According to DFT (r2SCAN), SnZr3S (Pnma, no. 62) has an elastic modulus c11 of 165 GPa, an elastic modulus c12 of 103 GPa, an elastic modulus c13 of 81.8 GPa, an elastic modulus c22 of 178 GPa, an elastic modulus c23 of 92.6 GPa and an elastic modulus c33 of 213 GPa.